First-principles data

SevenNet-l3i5 (machine-learned potential) predicts that Cd on the Ag site (4-fold site) in Ba2PdAg3Sb4 in P-4m2 (on 1 of 12 sublattice sites) has a substitutional energy of -0.09 eV.